DFT results

* tetragonal BaTiO3 [P4mm], Y on Ba's site, with the pure elements as reservoirs: r2SCAN with HSE06 band edges (remark: the perfect host is probably unstable at 0 K; not checked against measurements) formation energy for EF in the middle of the band gap -1.98 eV, equilibrium charge state for a mid-gap Fermi level 1 e
* In3AlAs4 [P-43m], W on In's site, an ordered alloy, with the pure elements as reservoirs: rev-vdW-DF2 with HSE06 band edges (remark: not checked against measurements) formation energy for EF in the middle of the band gap 2.86 eV, equilibrium charge state for a mid-gap Fermi level 1 e
* Co–Lu pair (neutral atoms, isolated), lab energies for Co on stationary Lu, classical scattering off the repulsive wall of the lowest electronic state found: scalar-relativistic r2SCAN (remark: not checked against measurements) cross-section for nuclear stopping at an energy of 134 eV 192 eV Å², cross-section for nuclear stopping at an energy of 401 eV 384 eV Å², cross-section for nuclear stopping at an energy of 1337 eV 760 eV Å², cross-section for nuclear stopping at an energy of 4010 eV 1270 eV Å²
* bulk SiGe (F-43m) in which 1.56% of the germanium sites are occupied by bismuth (impurity density 3.7×10²⁰ cm⁻³), long-range-ordered alloy, regularly spaced neutral dopants, constrained to the pristine r2SCAN cell, no SO coupling: LAK on r2SCAN geometries (remark: not checked against measurements) number of conduction electrons per impurity atom 1